Task: estimate the r2SCAN meta-GGA result for Ca3CoO6Sc (R-3c, rhombohedral).
Answer: net spin moment 0.0 μ_B/atom

Task: estimate the r2SCAN+rVV10 result for CrTe3 (P21/c).
Answer: net spin moment 0.0 μ_B/atom

Task: estimate the HSE06 hybrid DFT result for CaHfLa2O6 (R-3, rhombohedral).
Answer: net spin moment 0.0 μ_B/atom

Q: What does r2SCAN meta-GGA give for ZnPt(CN)4 (P42/mcm)?
A: The net spin moment is 0.0 μ_B/atom.

Task: estimate the PBE0 result for K8Li8Pb7AlF48 (C2) (remark: the magnetic order is undecided).
Answer: net spin moment 0.0 μ_B/atom

Q: What does r2SCAN meta-GGA give for Ga2Sr (P6/mmm, hexagonal)?
A: The net spin moment is 0.0 μ_B/atom.

Q: What does HSE06 hybrid DFT give for Zn2GaO2N (Cmc21)?
A: The net spin moment is 0.0 μ_B/atom.

Task: estimate the r2SCAN meta-GGA result for Ag32HfSc31 (Im-3m, cubic).
Answer: net spin moment 0.0 μ_B/atom

Q: What does r2SCAN meta-GGA give for AsFeTa (Pnma, orthorhombic)?
A: The net spin moment is 0.0 μ_B/atom.

Measurements on BiCrO3 (C2/c) find a saturation moment per atom of 0.01 μB (in a saturating field, approximate weak net moment of antiferromagnet, below 120 K).
Task: estimate the r2SCAN+rVV10 result for monoclinic BiCrO3.
Answer: net spin moment 0.0 μ_B/atom

Q: What does r2SCAN meta-GGA give for antiperovskite CNi3Zn?
A: The net spin moment is 0.0 μ_B/atom.

Task: estimate the r2SCAN meta-GGA result for Nd2InTe (Fm-3m) (remark: 4f moments left out; the magnetic order is undecided).
Answer: net spin moment 0.0 μ_B/atom

Q: What does r2SCAN+rVV10 give for BiS2Sc4 (Cmcm, orthorhombic)?
A: The net spin moment is 0.0 μ_B/atom.

Q: What does r2SCANh give for AsSb3Te6 (R3m, rhombohedral)?
A: The net spin moment is 0.0 μ_B/atom.

Task: estimate the r2SCAN meta-GGA result for Al2CdGeN4 (I-42m, tetragonal).
Answer: net spin moment 0.0 μ_B/atom

Task: estimate the r2SCAN meta-GGA result for Ca7NaO88Ta32 (P312, trigonal).
Answer: net spin moment 0.0 μ_B/atom

Q: What does r2SCAN meta-GGA give for CrMoP2 (Pmn2_1, orthorhombic)?
A: The net spin moment is 0.0 μ_B/atom.

Q: What does r2SCAN meta-GGA give for ZnInAsSe (Pca21)?
A: The net spin moment is 0.0 μ_B/atom.

Q: What does r2SCAN meta-GGA give for Fe3Ni8 (P4/mmm, tetragonal)?
A: The net spin moment is 1.4 μ_B/atom.

Q: What does r2SCAN meta-GGA give for Fe53Mn (R32, rhombohedral) (remark: the magnetic order is undecided)?
A: The net spin moment is 2.8 μ_B/atom.

Q: What does r2SCANh give for Bi7FeGa16S32 (I4, tetragonal) (remark: the magnetic order is undecided)?
A: The net spin moment is 0.1 μ_B/atom.

When FeLaO3 (Pnma) is measured, the saturation moment per atom is 0.0088 μB (orthorhombic perovskite, single crystal, in a saturating field, weak ferromagnetic moment of canted antiferromagnet).
Task: estimate the r2SCAN+U result for orthorhombic FeLaO3.
Answer: net spin moment 0.0 μ_B/atom

Q: What does r2SCAN meta-GGA give for AlCr4Te8 (F-43m, cubic)?
A: The net spin moment is 0.9 μ_B/atom.

Q: What does r2SCAN+rVV10 give for Cd5Se4S (Imm2)?
A: The net spin moment is 0.0 μ_B/atom.

Task: estimate the r2SCAN meta-GGA result for As4CrFe (P2/m, monoclinic).
Answer: net spin moment 0.0 μ_B/atom

Task: estimate the HSE06 hybrid DFT result for Ga4O9Sr3 (P-1, triclinic).
Answer: net spin moment 0.0 μ_B/atom

Q: What does r2SCAN meta-GGA give for Cu16MoS32Sn7Zn8 (I-4, tetragonal) (remark: the magnetic order is undecided)?
A: The net spin moment is 0.0 μ_B/atom.

Task: estimate the r2SCAN+rVV10 result for A15 Mo3Pt (Pm-3n).
Answer: net spin moment 0.0 μ_B/atom

Task: estimate the r2SCAN+rVV10 result for orthorhombic FeTe2.
Answer: net spin moment 0.0 μ_B/atom

Task: estimate the r2SCAN meta-GGA result for Cs3Se4V (I-43m, cubic).
Answer: net spin moment 0.0 μ_B/atom

Q: What does r2SCAN meta-GGA give for Ce2CuGe (Pmn2_1, orthorhombic)?
A: The net spin moment is 0.8 μ_B/atom.

Task: estimate the r2SCAN meta-GGA result for Ga3Sr2Zn5 (P4mm, tetragonal).
Answer: net spin moment 0.0 μ_B/atom